Q: What does HSE give for SrW2O6(010) surface (space group C2/m) (d_slab = 13.2 Å)?
A: The calculated band gap is 2.65 eV.

Task: estimate the HSE12s result for Sc2SiSe(10-10) surface (space group R-3m) (d_slab = 10.9 Å).
Answer: calculated band gap 0.00 eV

Task: estimate the r²SCAN+SOC result for TaCu2Al(110) surface (space group P4/mmm) (d_slab = 6.1 Å).
Answer: calculated band gap 0.00 eV

Q: What does HSE give for AgHg2InS4 (space group I-42m)?
A: The calculated band gap is 0.90 eV.

Task: estimate the HLE17 result for the (010) surface of WSi2C3 (space group Imm2) (19.1 Å film).
Answer: calculated band gap 0.00 eV

Q: What does GGA-PBEsol give for InGa3P3Sb (space group Cm)?
A: The calculated band gap is 0.00 eV.

Q: What does DFT-LDA give for Ti4NiZn (space group P4/mmm)?
A: The calculated band gap is 0.00 eV.

Q: What does HSE give for PdTl2F6(110) surface (space group Fm-3m) (d_slab = 6.0 Å)?
A: The calculated band gap is 3.91 eV.

Task: estimate the rev-vdW-DF2 result for the (11-20) surface of Ti3MoC4 (space group R-3m) (6.1 Å film).
Answer: calculated band gap 0.00 eV

Q: What does HSE give for ZrPd5Ag2(100) surface (space group I4/mmm) (d_slab = 4.0 Å)?
A: The calculated band gap is 0.00 eV.

In experiments on Al2Te3 (phase not stated), the band gap is 2.5 eV.
Q: What does HSE give for Al2Te3 (space group Cc)?
A: The calculated band gap is 2.19 eV.

Q: What does HSE12s give for CrZn4(110) surface (space group I4/m) (d_slab = 8.4 Å)?
A: The calculated band gap is 0.00 eV.